DFT results

ReFe$_{3}$ [P6$_{3}$/mmc, #194] was studied in LDA (remark: doubtful: it includes the strain energy of another functional's geometry), where its ΔE$_{f}$ equals -0.2 eV/atom. CsRbHfF$_{6}$ [P3m1, #156] was studied in PBE, where its ΔE$_{f}$ equals -3.5 eV/atom.